Simulation summary

r2SCAN run on LuSF in No. 166 finished: average electron effective mass = 0.55 mₑ
r2SCAN run on MnIrCuZn in F-43m (remark: not the ground state) finished: atomic volume = 13 Å3/atom
EAM (force field) run on WPdNi₆ in No. 123 finished: elastic stiffness constant C44 = 109.4 GPa, ν_VRH = 0.386, polycrystalline longitudinal sound velocity = 4.625 km/s, polycrystalline shear wave velocity = 1.996 km/s, Debye temperature derived from elastic moduli = 294.4 K
AM05 run on Al₂GeS in No. 122, external pressure of 4 GPa finished: atomic volume = 21 Å3/atom